Computed values

When fourfold vacancy beside Nb and Mg in HfO2 at Δμ(O) = −1.8 eV is calculated with VASP (PBEsol, Makov-Payne), the energy depth of the first captured electron is 1.52 eV, the optical trap energy of the first electron is 2.45 eV and the effective electron correlation energy U is 0.496 eV.